Computed values

Within PBE, NbTaNa₂O₆ (C2/c) is found to have a cell volume per atom of 14.0 Å3/atom.